Calculated properties

Crystal, Case, Theory, Remark, Bulk energy of the parent phase with respect to monoclinic P21/c bulk [meV per cation]
isolated slab with 5 metal-atom layers built from bulk ferroelectric Pca21 ZrO₂ in the (111) orientation, "polar axis c, with 2 H2O taken up on each face per 46 Å² cell", one-shot HSE06 on r²SCAN+rVV10 orbitals and geometries, not checked against measurements, 62.4
a free-standing (101) film of 5 cation layers cut from tetragonal (P42/nmc) HfO2, "indexed on a 3.6 × 3.6 × 5.2 Å cell, with 2 × (O replaced by NH) on each face per 45 Å² cell", LDA on r²SCAN+rVV10 geometries, not checked against measurements, 114.6
isolated slab with 3 metal-atom layers built from bulk ferroelectric Pca21 Hf₀.₅Zr₀.₅O₂ in the (001) orientation, "polar axis c, Hf and Zr in alternate planes, 1×2 cell, with 1 × (O²⁻ added on the positive face and O²⁻ taken off on the negative face) per 53 Å² cell, faces named by its polarization as cut", one-shot HSE06 on r²SCAN+rVV10 orbitals and geometries, not checked against measurements, 66.7